Calculated properties

Crystal	System	Theory	Remark	Result
hydroxyl-terminated α-Al2O3(0001) at a bridging OH coverage of 15.3 nm⁻²	surface O atom (bonded to H and 2 Al, and to Hf of the adsorbate; donating an H bond to N; level with the adsorbate-free surface's top heavy atom) beside the adsorbed product of the step O-H* + O-Hf(NEtMe)3* → (O)2Hf(NEtMe)2* + HNEtMe (earlier: Hf(NEtMe)4 binds at O-H and loses NEtMe as HNEtMe), coverage = 0.73/nm2	r2SCAN+rVV10	the product may have lower forms	bond length O-H 0.98 Å; shortest bond length O-Al 1.85 Å; longest bond length O-Al 1.98 Å; bond length O-Hf (to the adsorbate) 2.29 Å; hydrogen-bond length from H to its acceptor (donated to N) 1.91 Å
α-cristobalite SiO2(101) with 4.9 single silanols per nm²	surface O atom (bonded to H and Si, and to P of the adsorbate; donating an H bond to O; level with the adsorbate-free surface's top heavy atom) beside intact adsorbed PF5, coverage 0.61 per nm²	r2SCAN+rVV10	at best metastable, as a reacted form is lower	bond length O-H 0.98 Å; bond length O-Si 1.68 Å; bond length O-P (to the adsorbate) 1.97 Å; hydrogen-bond length from H to its acceptor (donated to O) 2.07 Å